Simulation summary

Cl8 H2 K1 V1 (P-1) | r²SCAN+rVV10 | absolute value of the nuclear quadrupole coupling constant of vanadium: 1.52 MHz | highest NQR transition frequency for V: 0.320 MHz | main component V_zz of the EFG tensor at H: 2.14 ×10²¹ V/m² | EFG asymmetry parameter η at the H site: 0.02 | absolute value of the nuclear quadrupole coupling constant of hydrogen: 0.148 MHz | highest NQR transition frequency for H: 0.112 MHz
Sr2Au4GeSb3 (P-4m2) | r²SCAN+rVV10 | plasma frequency ω_p: 3.28 eV | √⟨v_F²⟩: 5.44 ×10⁵ m/s | λ × ρ_0: 28.0 ×10⁻¹⁶ Ω m² | ω_p,min: 3.16 eV | ħω_p (max): 3.34 eV | ρ × λ (best axis): 26.4 ×10⁻¹⁶ Ω m²
Mg4Ag5Ga2 (P2/m) | DFT-r2SCAN | ε′(633 nm): -19 | optical dielectric constant (imaginary part, 633 nm): 25
Ba1 O1 Sr1 Te1 (P4/nmm) | r²SCAN+rVV10 | Te 5p orbital occupancy per atom: 5.3 | occupied Te 5p band center relative to the valence band maximum: -0.98 eV